DFT results

amorphous InGaZnO4 generated with a cooling rate of 270 K/ps, O atom (bonded to 1 In, 1 Ga and 2 Zn at 1.83 to 2.24 Å), quenched, defect-free, sample ID 3 | r2SCAN with semicore states (remark: such values missed their lab check; a learned potential made the glass) | C_Q(¹⁷O) 2.78 MHz
α-quartz silicon dioxide, P_O center, spin magnetic moments of 1 and 2 μB in charge states +2 and +1, respectively, metastable in charge state +2 | DD-r2SCAN (remark: it has rearranged away from the named sites; the spin is unsure) | mass-weighted atomic displacement between the relaxed +2 and +1 charge states 8.78 amu^½ Å | max. atomic displacement, +2/+1 0.66 Å